DFT results

r2SCAN+rVV10 run on C13H14AgClN2O4S2 in P-1 finished: enthalpy of formation = -0.05 eV/atom
DFT (r2SCAN) run on monoclinic RaY₂F₈ in C2/m finished: enthalpy of formation = -4.41 eV/atom
DFT (r2SCAN) run on tetragonal Sr₄Ir in I4₁/amd finished: enthalpy of formation = -0.17 eV/atom
r2SCAN+rVV10 run on C13H9N2O3ReS in P-1 finished: enthalpy of formation = -0.22 eV/atom
DFT (r2SCAN) run on Ti4Ta5Nb4 in C2/m finished: enthalpy of formation = 0.04 eV/atom
r2SCAN+rVV10 run on K3AgS2 in R-3c finished: enthalpy of formation = -1.04 eV/atom
DFT (r2SCAN) run on monoclinic RbPbAsO₄ in P2₁/m finished: enthalpy of formation = -1.62 eV/atom
DFT (r2SCAN) run on tetragonal Ti₅CoNi₄ in P4/mmm finished: enthalpy of formation = -0.35 eV/atom
DFT (r2SCAN) run on Ti4NiSi4 in Pnma finished: enthalpy of formation = -0.79 eV/atom
DFT (r2SCAN) run on LaPtCuIn2 in P4/nmm finished: enthalpy of formation = -0.65 eV/atom
DFT (r2SCAN) run on hexagonal LaSc₂Ni₉ in P6₃/mmc finished: enthalpy of formation = -0.37 eV/atom
r2SCAN+rVV10 run on CoTh4Se2S in P2/m finished: enthalpy of formation = -1.47 eV/atom